compound; case; functional; remark; Arrhenius activation energy of the reaction from the adsorbed state (400 °C) [eV]; log10 of the rate constant of the reaction from the adsorbed state in s⁻¹ (400 °C)
amorphous SiO2 with 4.1 OH per nm²; "reaction O-H* + MoOCl4 → O-MoOCl3* + HCl at a full inhibitor layer of bis(dimethylamino)dimethylsilane (bound by SiMe2(NMe2)2 + H* → SiC4H12N* + C2H7N; 2.1 per nm²), 1.45 nm² cell, gas at 10 Pa"; transition-state theory on optB88-vdW//r2SCAN+rVV10; "not checked against measurements; one patch of a glass that a learned potential made; the adsorbed precursor is ionized, so this holds only at about one per cell; the slab has a lower form; with estimated vibrations"; 1.25; 2.5